Computed values

hexagonal hafnium nitride (space group P6_3/mmc), optimized from the NiAs prototype by r2SCAN+rVV10 (remark: doubtful: it includes the strain energy of another functional's geometry) → energy relative to the P63/mmc structure 347.6 meV/atom
hcp silver (space group P6_3/mmc), hcp (A3) input geometry by EAM (force field) → energy relative to the P63/mmc structure 0.16 meV/atom
rhombohedral graphite (carbon), R-3m (form 2) before relaxation by AIREBO (force field) (remark: doubtful: it includes the strain energy of another functional's geometry) → energy relative to the P63/mmc structure 0.14 meV/atom
hexagonal boron nitride (space group P-6m2) by GFN1-xTB (tight binding) → energy relative to the P63/mmc structure 0.34 meV/atom
cubic iron(II) telluride (space group F-43m) by LAK (remark: not the ground state; doubtful: it includes the strain energy of another functional's geometry) → energy relative to the P63/mmc structure -8.46 meV/atom
cubic barium zirconate, relaxed from orthorhombic Amm2 by DFT-PBEsol → energy relative to the P63/mmc structure -65.00 meV/atom
hexagonal strontium oxide (space group P6_3/mmc), initial structure: wurtzite by DFT-PBEsol → energy relative to the P63/mmc structure -7.38 meV/atom
TiGe (space group F-43m) by DFT-PBEsol → energy relative to the P63/mmc structure 632.2 meV/atom